Computed values

| crystal | symmetry | method | result |
|---|---|---|---|
| Gd(NO₃)₃ | P2₁/c | r2SCAN+rVV10 | me* (2° from [001]) 3.9 m_0; me* along b 4.1 m_0; electron effective mass m* along a direction tilted 2° from the reciprocal axis a* 16 m_0 |
| Pd₅AgTe | P4/mmm | r2SCAN | formation energy per atom -0.19 eV/atom |